Relaxed structures from a DFT study of a free-standing 1.19 nm thick (0001) film of Co (P63/mmc); 6 atomic layers, with 9.6 H atoms/nm² adsorbed in an ordered layer on the top face

They can include metastable forms, forms that only their symmetry keeps from distorting, and reference structures, such as a clean host or a free molecule. Many lattices were held, and may come from another functional.

A film (12 Co and 1 H atoms, net moment 19.1 μB), relaxed in PBEsol:
13
Lattice="3.681 2.1252 0 -1.227 2.1252 0 0 0 24.9" pbc="T T F"
Co -0.031 1.409 7.529
Co 2.424 1.41 7.531
Co 1.192 0.699 9.455
Co 2.421 2.825 9.457
Co -0.042 1.404 11.468
Co 2.411 1.403 11.469
Co 1.182 0.693 13.427
Co 2.406 2.818 13.428
Co -0.044 1.403 15.431
Co 2.412 1.405 15.426
Co 1.194 0.702 17.357
Co 2.403 2.817 17.38
H 3.604 2.093 18.319

A film (12 Co and 1 H atoms, net moment 19.1 μB), relaxed in PBEsol:
13
Lattice="3.681 2.1252 0 -1.227 2.1252 0 0 0 24.9" pbc="T T F"
Co 0.024 1.389 7.547
Co 1.251 3.514 7.549
Co 0.024 2.8 9.473
Co 2.477 2.799 9.475
Co 0.025 1.36 11.485
Co 1.251 3.485 11.488
Co 0.025 2.767 13.443
Co 2.48 2.769 13.453
Co 0.034 1.351 15.449
Co 1.257 3.474 15.446
Co 0.033 2.766 17.403
Co 2.468 2.755 17.379
H 0.058 1.363 18.347

A film (12 Co and 1 H atoms, net moment 19 μB), relaxed in PBEsol:
13
Lattice="3.681 2.1252 0 -1.227 2.1252 0 0 0 24.9" pbc="T T F"
Co -0.001 1.315 7.568
Co 1.226 3.439 7.565
Co -0.003 2.73 9.493
Co 2.451 2.73 9.491
Co -0.006 1.311 11.506
Co 1.222 3.437 11.504
Co -0.008 2.727 13.466
Co 2.448 2.728 13.464
Co 0 1.315 15.465
Co 1.225 3.439 15.47
Co -0.009 2.727 17.419
Co 2.463 2.737 17.395
H 1.192 2.003 18.359

A film (12 Co and 1 H atoms, net moment 19 μB), relaxed in PBEsol:
13
Lattice="3.681 2.1252 0 -1.227 2.1252 0 0 0 24.9" pbc="T T F"
Co 0.007 1.419 7.495
Co 1.234 3.544 7.493
Co 0.005 2.835 9.421
Co 2.46 2.835 9.42
Co -0.005 1.412 11.434
Co 1.224 3.538 11.432
Co -0.007 2.828 13.402
Co 2.445 2.827 13.391
Co -0.01 1.409 15.399
Co 1.219 3.536 15.399
Co -0.024 2.818 17.332
Co 2.45 2.829 17.354
H 1.251 3.554 18.3
